Computed values

One N2 molecule in hybrid organosilica glass (SiCOH) with CH2 substituted for one in four bridging oxygens (simulation cell Si32C16O48H32) (bottleneck in one cell, ring of 8 Si + 2 C + 6 O, center 1.65 Å from the closest atom of the pristine glass, closest contact d(N–H) = 2.45 Å) was studied in r2SCAN+rVV10 (remark: the glass is a bond-switching model), where its length of the hop over the barrier equals 10 Å, its largest net move of an atom of the glass in the hop over the barrier equals 0.2 Å, its barrier of that single hop from its shallower side (at coarser settings) equals 0.77 eV and its barrier of that single hop from its deeper side (at coarser settings) equals 0.81 eV. Within r2SCAN+rVV10, one Ar atom in amorphous BN with sp² bonding (closest guest–host pair Ar···N at 2.53 Å, in one cell's bottleneck, bounded by a ring of 9 B plus 9 N and centred 2.13 Å from the nearest atom of the glass without the guest) (remark: the glass is a bond-switching model; bonds of the glass change) is found to have a length of the hop over the barrier of 6.0 Å, a largest net move of an atom of the glass in the hop over the barrier of 0.3 Å, a barrier of that single hop from its shallower side (at coarser settings) of 1.05 eV and a barrier of that single hop from its deeper side (at coarser settings) of 1.42 eV. Within r2SCAN+rVV10, one H2 molecule in MgSiO3 with an amorphous structure (passing through a ring of 2 Mg, 3 Si and 5 O at one periodic cell's bottleneck, centred 1.98 Å from the nearest atom of the undisturbed structure, closest contact 1.96 Å between H of the gas and O of the glass) (remark: a learned potential made the glass; bonds of the glass change) is found to have a length of the hop over the barrier of 4.4 Å, a largest net move of an atom of the glass in the hop over the barrier of 1.3 Å, a barrier of that single hop from its shallower side (at coarser settings) of 0.33 eV and a barrier of that single hop from its deeper side (at coarser settings) of 1.00 eV. Within r2SCAN+rVV10, one Ne atom in bond-switching model of amorphous SiO2 at normal density (closest guest–host pair Ne···O at 2.49 Å, in one cell's bottleneck, bounded by a ring of 7 Si plus 7 O and centred 2.41 Å from the nearest atom of the glass without the guest) (remark: the glass is a bond-switching model) is found to have a length of the hop over the barrier of 3.9 Å, a largest net move of an atom of the glass in the hop over the barrier of 0.0 Å, a barrier of that single hop from its shallower side (at coarser settings) of 0.21 eV and a barrier of that single hop from its deeper side (at coarser settings) of 0.22 eV. One NH3 molecule in hydrogenated amorphous silicon carbide (SiC:H) with 42% H (modelled as Si40C44H60) (at one cell's bottleneck, in a ring of 9 Si and 9 C atoms, centred 1.63 Å from the nearest atom of the undisturbed glass, closest contact H to H 1.81 Å) was studied in r2SCAN+rVV10 (remark: the glass is a bond-switching model), where its length of the hop over the barrier equals 4.0 Å, its largest net move of an atom of the glass in the hop over the barrier equals 1.5 Å, its barrier of that single hop from its shallower side (at coarser settings) equals 0.45 eV and its barrier of that single hop from its deeper side (at coarser settings) equals 1.36 eV. Within r2SCAN+rVV10, one HF molecule in amorphous Si36F8O68 representing fluorosilicate glass (SiOF) with 7 at.% F (at the migration bottleneck of one glass model, centred 2.65 Å from the nearest atom before gas insertion, tightest contact 2.19 Å from guest H to host O) (remark: the glass is a bond-switching model; the gas only turns or shifts at the saddle) is found to have a length of the hop over the barrier of 0.5 Å, a largest net move of an atom of the glass in the hop over the barrier of 0.3 Å, a barrier of that single hop from its shallower side (at coarser settings) of 0.08 eV and a barrier of that single hop from its deeper side (at coarser settings) of 0.10 eV. Within r2SCAN+rVV10, one Ar atom in amorphous SiO2 with one OH group to six Si (modelled as Si36O75H6) (at one cell's bottleneck, centred 0.73 Å from the nearest atom of the undisturbed glass, closest contact Ar to H 2.52 Å) (remark: the glass is a bond-switching model) is found to have a length of the hop over the barrier of 5.9 Å, a largest net move of an atom of the glass in the hop over the barrier of 1.5 Å, a barrier of that single hop from its shallower side (at coarser settings) of 0.75 eV and a barrier of that single hop from its deeper side (at coarser settings) of 1.03 eV. One He atom in phosphosilicate glass (PSG) with P:Si = 1:8 (Si32P4O74 model) (passing through a ring of 12 Si, 1 P and 13 O at one periodic cell's bottleneck, centred 2.22 Å from the nearest atom of the undisturbed structure, closest contact 2.33 Å between He of the gas and O of the glass) was studied in r2SCAN+rVV10 (remark: the glass is a bond-switching model), where its length of the hop over the barrier equals 6.4 Å, its largest net move of an atom of the glass in the hop over the barrier equals 0.1 Å, its barrier of that single hop from its shallower side (at coarser settings) equals 0.25 eV and its barrier of that single hop from its deeper side (at coarser settings) equals 0.25 eV. Within r2SCAN+rVV10, one Ne atom in amorphous HfSiO4 (at one cell's bottleneck, in a ring of 2 Hf, 3 Si and 5 O atoms, centred 2.26 Å from the nearest atom of the undisturbed glass, closest contact Ne to O 2.47 Å) (remark: a learned potential made the glass; the top is approximate, as no saddle converged) is found to have a length of the hop over the barrier of 5.0 Å, a largest net move of an atom of the glass in the hop over the barrier of 0.2 Å, a barrier of that single hop from its shallower side (at coarser settings) of 0.31 eV and a barrier of that single hop from its deeper side (at coarser settings) of 0.53 eV. Within r2SCAN+rVV10, one Ar atom in a-Si:H supercell of composition H12Si108 (hydrogen atomic fraction 10%) (bottleneck site of one cell, centred 0.77 Å from the nearest atom of the original gas-free glass, encircled by 11 Si ring atoms, nearest contact argon to hydrogen at 2.27 Å) (remark: a learned potential made the glass) is found to have a length of the hop over the barrier of 6.4 Å, a largest net move of an atom of the glass in the hop over the barrier of 2.1 Å, a barrier of that single hop from its shallower side (at coarser settings) of 1.06 eV and a barrier of that single hop from its deeper side (at coarser settings) of 2.44 eV. One Ne atom in amorphous Si4O5N2 (at one cell's bottleneck, in a ring of 7 Si, 3 N and 4 O atoms, centred 2.17 Å from the nearest atom of the undisturbed glass, closest contact Ne to O 2.34 Å) was studied in r2SCAN+rVV10 (remark: a learned potential made the glass; the top is approximate, as no saddle converged), where its length of the hop over the barrier equals 3.7 Å, its largest net move of an atom of the glass in the hop over the barrier equals 0.4 Å, its barrier of that single hop from its shallower side (at coarser settings) equals 0.03 eV and its barrier of that single hop from its deeper side (at coarser settings) equals 0.81 eV. One Ar atom in amorphous SiOₓ with x = 1.75 (modelled as Si40O70) (at one cell's bottleneck, in a ring of 7 Si and 6 O atoms, centred 2.17 Å from the nearest atom of the undisturbed glass, closest contact Ar to O 2.62 Å) was studied in r2SCAN+rVV10 (remark: the glass is a bond-switching model), where its length of the hop over the barrier equals 6.3 Å, its largest net move of an atom of the glass in the hop over the barrier equals 0.1 Å, its barrier of that single hop from its shallower side (at coarser settings) equals 1.53 eV and its barrier of that single hop from its deeper side (at coarser settings) equals 1.71 eV. One H2 molecule in porous organosilicate glass (SiCOH) with two methyl groups to three Si (modelled as Si27C18O45H54) (at one cell's bottleneck, centred 2.56 Å from the nearest atom of the undisturbed glass, closest contact H to H 2.64 Å) was studied in r2SCAN+rVV10 (remark: the glass is a bond-switching model), where its length of the hop over the barrier equals 2.7 Å, its largest net move of an atom of the glass in the hop over the barrier equals 0.1 Å, its barrier of that single hop from its shallower side (at coarser settings) equals 0.02 eV and its barrier of that single hop from its deeper side (at coarser settings) equals 0.03 eV. Within r2SCAN+rVV10, one He atom in Ga2O3 with an amorphous structure (closest guest–host pair He···O at 1.98 Å, in one cell's bottleneck, bounded by a ring of 5 Ga plus 5 O and centred 1.7 Å from the nearest atom of the glass without the guest) (remark: a learned potential made the glass) is found to have a length of the hop over the barrier of 3.0 Å, a largest net move of an atom of the glass in the hop over the barrier of 0.1 Å, a barrier of that single hop from its shallower side (at coarser settings) of 0.46 eV and a barrier of that single hop from its deeper side (at coarser settings) of 0.65 eV. One N2 molecule in Ta2O5 with an amorphous structure (closest guest–host pair N···O at 2.41 Å, in one cell's bottleneck, bounded by a ring of 5 Ta plus 5 O and centred 1.31 Å from the nearest atom of the glass without the guest) was studied in r2SCAN+rVV10 (remark: a learned potential made the glass; bonds of the glass change), where its length of the hop over the barrier equals 5.8 Å, its largest net move of an atom of the glass in the hop over the barrier equals 2.2 Å, its barrier of that single hop from its shallower side (at coarser settings) equals 1.38 eV and its barrier of that single hop from its deeper side (at coarser settings) equals 2.93 eV. Within r2SCAN+rVV10, one NH3 molecule in borophosphosilicate glass (Si28B6P4O75, B:P:Si = 3:2:14) (at the bottleneck of one simulation cell, in a ring of 8 Si, 3 B, 1 P and 12 O atoms, centered 2.08 Å from the nearest atom of the unperturbed glass, shortest contact H–O 1.91 Å) (remark: the glass is a bond-switching model; a lower path may be missing) is found to have a length of the hop over the barrier of 2.4 Å, a largest net move of an atom of the glass in the hop over the barrier of 0.5 Å, a barrier of that single hop from its shallower side (at coarser settings) of 0.49 eV and a barrier of that single hop from its deeper side (at coarser settings) of 0.82 eV. One HF molecule in amorphous SiOCN with 11% H (modelled as Si40O40N18C10H14) (at one cell's bottleneck, centred 2.55 Å from the nearest atom of the undisturbed glass, closest contact H to O 2.33 Å) was studied in r2SCAN+rVV10 (remark: the glass is a bond-switching model; for the intact gas, which may also react with the glass), where its length of the hop over the barrier equals 3.8 Å, its largest net move of an atom of the glass in the hop over the barrier equals 0.1 Å, its barrier of that single hop from its shallower side (at coarser settings) equals 0.16 eV and its barrier of that single hop from its deeper side (at coarser settings) equals 0.31 eV. One Ar atom in hydrogenated amorphous carbon (a-C:H) with 36% H (modelled as C96H54) (at one cell's bottleneck, in a ring of 27 C atoms, centred 1.47 Å from the nearest atom of the undisturbed glass, closest contact Ar to H 2.23 Å) was studied in r2SCAN+rVV10 (remark: the glass is a bond-switching model), where its length of the hop over the barrier equals 6.5 Å, its largest net move of an atom of the glass in the hop over the barrier equals 0.2 Å, its barrier of that single hop from its shallower side (at coarser settings) equals 1.51 eV and its barrier of that single hop from its deeper side (at coarser settings) equals 1.83 eV. One NO molecule in hydrogen-free silicon oxycarbide glass with 9 atomic percent carbon (simulated as Si42C10O64) (at the bottleneck of one simulation cell, in a ring of 7 Si and 7 O, centered 2.29 Å from the nearest atom of the unperturbed glass, shortest O–O contact 2.50 Å) was studied in r2SCAN+rVV10 (remark: the glass is a bond-switching model; the search can miss sites where the gas takes an electron or reacts; the barrier is only a lower bound for its path), where its length of the hop over the barrier equals 2.9 Å, its largest net move of an atom of the glass in the hop over the barrier equals 0.2 Å, its barrier of that single hop from its shallower side (at coarser settings) equals 0.02 eV and its barrier of that single hop from its deeper side (at coarser settings) equals 0.73 eV. Within r2SCAN+rVV10, one NH3 molecule in organosilicate glass (SiCOH) with one methyl group to each Si (modelled as Si22C22O33H66) (at one cell's bottleneck, centred 1.51 Å from the nearest atom of the undisturbed glass, closest contact H to H 2.10 Å) (remark: the glass is a bond-switching model; one of the path's saddles is unconfirmed, so the barrier may be too low) is found to have a length of the hop over the barrier of 3.2 Å, a largest net move of an atom of the glass in the hop over the barrier of 1.7 Å, a barrier of that single hop from its shallower side (at coarser settings) of 0.20 eV and a barrier of that single hop from its deeper side (at coarser settings) of 0.21 eV. One Kr atom in Si3N4 with an amorphous structure (at the bottleneck of one cell, in a ring of 5 Si and 5 N atoms, centered 1.85 Å from the nearest atom of the unperturbed glass, shortest contact Kr–Si 2.23 Å) was studied in r2SCAN+rVV10 (remark: a learned potential made the glass; bonds of the glass change; a lower path may be missing), where its length of the hop over the barrier equals 2.4 Å, its largest net move of an atom of the glass in the hop over the barrier equals 1.2 Å, its barrier of that single hop from its shallower side (at coarser settings) equals 0.56 eV and its barrier of that single hop from its deeper side (at coarser settings) equals 3.35 eV. One N2 molecule in Si2N2O with an amorphous structure (at one cell's bottleneck, in a ring of 6 Si, 5 N and 1 O atoms, centred 1.83 Å from the nearest atom of the undisturbed glass, closest contact N to N 2.33 Å) was studied in r2SCAN+rVV10 (remark: a learned potential made the glass; for the intact gas, which may also react with the glass), where its length of the hop over the barrier equals 5.2 Å, its largest net move of an atom of the glass in the hop over the barrier equals 0.6 Å, its barrier of that single hop from its shallower side (at coarser settings) equals 0.52 eV and its barrier of that single hop from its deeper side (at coarser settings) equals 3.13 eV. Within r2SCAN+rVV10, one He atom in a-SiN:H with 20 at.% H (Si44N62H26 model) (at the bottleneck found in one amorphous cell, encircled by 9 Si and 9 N atoms, centered 1.5 Å from the closest unperturbed network atom, He and H making the closest contact at 1.73 Å) (remark: the glass is a bond-switching model) is found to have a length of the hop over the barrier of 4.4 Å, a largest net move of an atom of the glass in the hop over the barrier of 0.1 Å, a barrier of that single hop from its shallower side (at coarser settings) of 0.35 eV and a barrier of that single hop from its deeper side (at coarser settings) of 0.45 eV. One H2 molecule in Al3O3N with an amorphous structure (passing through a ring of 5 Al, 1 N and 4 O at one periodic cell's bottleneck, centred 1.59 Å from the nearest atom of the undisturbed structure, closest contact 1.40 Å between H of the gas and O of the glass) was studied in r2SCAN+rVV10 (remark: a learned potential made the glass; for the intact gas, which may also react with the glass), where its length of the hop over the barrier equals 4.3 Å, its largest net move of an atom of the glass in the hop over the barrier equals 0.7 Å, its barrier of that single hop from its shallower side (at coarser settings) equals 0.39 eV and its barrier of that single hop from its deeper side (at coarser settings) equals 1.41 eV. Within r2SCAN+rVV10, one N2 molecule in Al2O3 with an amorphous structure (at the migration bottleneck of one glass model, centred 1.42 Å from the nearest atom before gas insertion, tightest contact 1.99 Å from guest N to host Al) (remark: a learned potential made the glass; bonds of the glass change; for the intact gas, which may also react with the glass; one of the path's saddles is unconfirmed, so the barrier may be too low; a lower path may be missing) is found to have a length of the hop over the barrier of 1.0 Å, a largest net move of an atom of the glass in the hop over the barrier of 1.8 Å, a barrier of that single hop from its shallower side (at coarser settings) of 0.82 eV and a barrier of that single hop from its deeper side (at coarser settings) of 1.24 eV. One CO molecule in organosilicate glass (SiCOH) with one methyl group to three Si (modelled as Si30C10O55H30) (at one cell's bottleneck, in a ring of 11 Si and 11 O atoms, centred 1.73 Å from the nearest atom of the undisturbed glass, closest contact O to H 2.29 Å) was studied in r2SCAN+rVV10 (remark: the glass is a bond-switching model), where its length of the hop over the barrier equals 7.9 Å, its largest net move of an atom of the glass in the hop over the barrier equals 0.4 Å, its barrier of that single hop from its shallower side (at coarser settings) equals 0.60 eV and its barrier of that single hop from its deeper side (at coarser settings) equals 0.78 eV. One NH3 molecule in amorphous SiCN:H with a hydrogen content of 39 at.% (simulation cell Si36N22C28H54) (bottleneck in one amorphous cell, ringed by 13 Si, 10 C and 3 N atoms, centred 1.84 Å from the closest atom of the unperturbed matrix, shortest contact d(H–H) = 2.01 Å) was studied in r2SCAN+rVV10 (remark: the glass is a bond-switching model), where its length of the hop over the barrier equals 5.8 Å, its largest net move of an atom of the glass in the hop over the barrier equals 0.2 Å, its barrier of that single hop from its shallower side (at coarser settings) equals 0.79 eV and its barrier of that single hop from its deeper side (at coarser settings) equals 0.81 eV. One N2 molecule in ZrO2 with an amorphous structure (closest guest–host pair N···O at 2.05 Å, in one cell's bottleneck, bounded by a ring of 4 Zr plus 4 O and centred 1.52 Å from the nearest atom of the glass without the guest) was studied in r2SCAN+rVV10 (remark: a learned potential made the glass; for the intact gas, which may also react with the glass; a lower path may be missing), where its length of the hop over the barrier equals 5.2 Å, its largest net move of an atom of the glass in the hop over the barrier equals 0.9 Å, its barrier of that single hop from its shallower side (at coarser settings) equals 1.80 eV and its barrier of that single hop from its deeper side (at coarser settings) equals 3.30 eV. One H2 molecule in amorphous SiBCN with 8% H (modelled as Si28B24N54C8H10) (at one cell's bottleneck, in a ring of 4 Si, 3 B and 7 N atoms, centred 1.89 Å from the nearest atom of the undisturbed glass, closest contact H to N 1.93 Å) was studied in r2SCAN+rVV10 (remark: the glass is a bond-switching model; for the intact gas, which may also react with the glass), where its length of the hop over the barrier equals 6.3 Å, its largest net move of an atom of the glass in the hop over the barrier equals 0.2 Å, its barrier of that single hop from its shallower side (at coarser settings) equals 1.08 eV and its barrier of that single hop from its deeper side (at coarser settings) equals 1.12 eV.